As$_{3}$CdGeIn$_{2}$Sb (space group No. 8) / LDA / formation energy per atom: -0.09 eV atom⁻¹
SeTi (space group No. 194), [0001] axis strained uniaxially by -0.5% / HSE06 / density of states N(E) averaged over approximately E$_{F}$ ± 0.2 eV: 0.365 states/eV per atom / average Fermi velocity: 2.945 10⁵ m/s / energy difference ΔE with respect to the unstrained lattice: 0.354 meV/atom / uniaxial stress (+ tensile, − compressive): -1.100 GPa
F$_{6}$LiNaZr (space group No. 149) / r²SCAN (remark: doubtful) / electron effective mass: 6.42 m₀
AgGaNi$_{2}$ (space group No. 123), in the unit cell of PdNi$_{2}$Ga / HSE06 (remark: doubtful: it relaxed to a cell whose proportions differ from the given one's by over 8%) / magnetization M: 0.12 Bohr magnetons per atom
AsNaS$_{2}$ (space group No. 166) / vdW-DF-cx / frequency of the lowest Γ-point optical mode (negative values denote imaginary frequencies): 59.83 1/cm
TiZnZr$_{4}$ (space group No. 123) / optB88-vdW / theoretical E$_{gap}$: 0.00 eV
AgSe$_{2}$Zr (space group No. 164) / r2SCAN+D3(BJ) / formation energy per atom: -1.02 eV atom⁻¹
Hf2Mn3Ir (space group R-3m) / AM05 (remark: not the ground state; doubtful: it includes the strain energy of another functional's geometry) / formation energy per atom: -0.36 eV atom⁻¹
Ca2NiPtN (space group P4/mmm, #123) / PBEsol / room-temperature resistivity: 6.2 uOhm cm
In$_{2}$La (space group No. 74) / AM05 / formation energy per atom: -0.55 eV atom⁻¹
CVZr (space group No. 65) / PET-MAD-S 1.6 (machine-learned potential) / volume: 13.9 Å^3/atom
Se$_{3}$Ti (space group No. 11) / r2SCAN+D3(BJ) / Se–neighbour distance averaged over the 3 closest atoms: 2.568 Å
AgInLaSr (space group No. 99) / PET-MAD-S 1.6 (machine-learned potential) / formation energy per atom: -0.43 eV atom⁻¹
NaO (space group No. 194) / HSE06 / theoretical minimum direct energy gap: 3.891 eV
Rb2ScInBr6 (space group R3), on the lattice of K2ScInBr6 / HSE06 / theoretical E$_{gap}$: 3.08 eV
MgS$_{3}$Zn$_{2}$ (space group No. 119), shear strain of +1.5% between the [001] and [110] directions / r²SCAN / energy difference ΔE with respect to the unstrained lattice: 0.581 meV/atom / shearing stress: 0.608 GPa
ZnGa2S2Te2 (space group P1) / HSE06 / theoretical E$_{gap}$: 2.30 eV
Al5AsSb4 (space group R3m), -1.6% biaxial strain in the (0001) plane / r²SCAN / frequency of the lowest Γ-point optical mode (negative values denote imaginary frequencies): 40.12 1/cm / directionally averaged lattice thermal conductivity κ$_{L}$ at 300 K: 35.23 W m⁻¹ K⁻¹ / phonon thermal conductivity perpendicular to the c-axis at 300 K: 38.69 W m⁻¹ K⁻¹ / isotopically pure lattice thermal conductivity κ$_{pure}$ at 300 K, averaged over x, y and z: 36.05 W m⁻¹ K⁻¹
HfCo2Ag (space group P4/mmm) / LDA / density of states N(E) averaged over approximately E$_{F}$ ± 0.4 eV: 0.947 states/eV per atom / degree of spin polarisation around E$_{F}$: -49.76 % / maximum site-projected spin moment: 0.454 Bohr magnetons
Cl$_{3}$F$_{3}$RaSn (space group No. 1) / rev-vdW-DF2 (remark: doubtful: it includes the strain energy of another functional's geometry) / energy of mixing ΔE$_{mix}$ (reference states: RaSnF$_{6}$ and RaSnCl$_{6}$, both in space group R$\bar{3}$): 36.75 meV/atom
ordered Ga$_{0.5}$Al$_{0.5}$P (space group No. 115), (110)-plane biaxial strain: -2.4% / r²SCAN / unit-cell edge length a: 3.861 Å / c: 10.64 Å / volumetric mass density: 3.324 g/cm³ / mean distance to the closest neighbouring atom: 2.343 Å / shortest Ga–neighbor distance in the first coordination shell: 2.342 Å / distance from gallium to the furthest atom in its first coordination sphere: 2.346 Å
CSc$_{3}$ (space group No. 167) / PBEsol (remark: without LO-TO splitting) / ω$_{max}$(Γ): 438 1/cm
ordered Hf$_{0.5}$Zr$_{1.5}$P (space group No. 107) / r²SCAN / room-temperature resistivity: 38.3 uOhm cm
Hg$_{3}$S$_{3}$SeZn (space group No. 160) / PBEsol / formation energy per atom: -0.30 eV atom⁻¹
chalcopyrite AlCuTe$_{2}$ / HSE06 / theoretical minimum direct energy gap: 2.228 eV; vs experiment: band gap 2.06 eV
LiO$_{3}$Ta (space group No. 221) / PBEsol / theoretical E$_{gap}$: 2.34 eV; vs experiment: LiO3Ta (R3c): band gap 4.7 eV
Cu$_{4}$RhTi (space group No. 216) / LDA / volume: 12.0 Å^3/atom
GeO$_{8}$SiZr$_{2}$ (space group No. 82) / LDA / volume: 9.8 Å^3/atom
AgBaSrZn (space group No. 216) / PET-OMat-S (machine-learned potential) / frequency of the lowest Γ-point optical mode (negative values denote imaginary frequencies): 54.11 1/cm
Rb2PbF2Cl2 (space group I4/mmm), on the lattice of Cs2PbF2Cl2 / r2SCAN+rVV10+SOC / theoretical minimum direct energy gap: 2.935 eV
MgGa2Se4 (space group I-42m) / PBEsol / frequency of the lowest Γ-point optical mode (negative values denote imaginary frequencies): 76.96 1/cm
FeSi-type RuSi, +1% axial strain along [110] at fixed cross-section / r²SCAN (remark: without LO-TO splitting) / ω$_{max}$(Γ): 445 1/cm